Calculated properties

With PBE, we obtain for Cu9InSnSb [#99] an electronic density of states near the Fermi level (within about 0.4 eV) of 0.300 states/eV per atom.
Calculations on Zr4Al3C6 [#194] (ε_[11-20] = -1%, uniaxial) with r2SCAN yield an electronic density of states near the Fermi level (within about 0.4 eV) of 0.086 states/eV per atom, an E_strain of 1.564 meV atom⁻¹ and a uniaxial normal stress (compression negative) of -4.048 GPa.
Calculations on ordered WSnS1.5Se2.5 [#6] with PBE yield an electronic density of states near the Fermi level (within about 0.4 eV) of 0.379 states/eV per atom.
With rSCAN, we obtain for TaNbN2 [P3m1] (-1% uniaxial strain along [11-20]) an electronic density of states near the Fermi level (within about 0.4 eV) of 0.164 states/eV per atom, an E_strain of 1.825 meV atom⁻¹ and a uniaxial normal stress (compression negative) of -5.365 GPa.
Calculations on NbW3S7Se [#6] (ε_[010] = -1.5%, uniaxial) with GFN1-xTB (tight binding) yield an electronic density of states near the Fermi level (within about 0.4 eV) of 0.324 states/eV per atom, an E_strain of 1.943 meV atom⁻¹ and a uniaxial normal stress (compression negative) of -2.639 GPa.
With rev-vdW-DF2, we obtain for WTa3SSe7 [#156] an electronic density of states near the Fermi level (within about 0.4 eV) of 0.522 states/eV per atom.
Calculations on RbOs2O6 [Fd-3m] (-2.25% biaxial strain in the (001) plane, other dimensions held) with PBEsol yield an electronic density of states near the Fermi level (within about 0.4 eV) of 0.589 states/eV per atom, an E_strain of 16.19 meV atom⁻¹ and a ⟨σ∥⟩ (tension positive) of -7.820 GPa.
Calculations on Ti3ReS8 [#187] (P = 0.5 GPa) with r2SCAN yield an electronic density of states near the Fermi level (within about 0.4 eV) of 0.338 states/eV per atom.